DFT results

Q: What does r2SCAN+rVV10 give for cubic TbHg(110) on a cubic BaF₂(111) substrate, fit 2?
A: The shortest distance across is 2.15 Å and the interface dipole is 1.49 eV.

Task: estimate the r2SCAN+rVV10 result for cubic SrF₂(111) on a tetragonal TlInSe₂(100) substrate.
Answer: work of separation 0.244 J/m², shortest distance across 3.22 Å and interface dipole -0.112 eV

Task: estimate the r2SCAN+rVV10 result for Rh(111) bonded to CaMoO₄(001) (scheelite structure).
Answer: spacing 1.98 Å

Q: What does r2SCAN+rVV10 with HSE06 band edges give for hexagonal GaN(11-20) on a monoclinic ScAl₃N₄(010) [wurtzite (11-20)] substrate?
A: The valence offset (film less substrate) is 0.697 eV and the conduction offset (film less substrate) is -1.14 eV.

Task: estimate the r2SCAN+rVV10 result for cubic LaPt₂(100) on a fcc Cu(100) substrate, fit 2.
Answer: work of separation 2.73 J/m², shortest distance across 2.48 Å and contact potential -0.639 eV

Task: estimate the r2SCAN+rVV10 result for cubic CaTe(100) on a monoclinic TaON(11-1) substrate.
Answer: work of separation 0.659 J/m², shortest distance across 2.27 Å and interface dipole -0.689 eV

Task: estimate the r2SCAN+rVV10 result for cubic TiN(100) on an orthorhombic GeSe(100) substrate.
Answer: shortest distance across 2.83 Å and interface dipole -0.979 eV

Task: estimate the r2SCAN+rVV10 result for F-43m VFeSb(110) on Fd-3m Ge(100), fit 3.
Answer: shortest distance across 2.25 Å and interface dipole -0.571 eV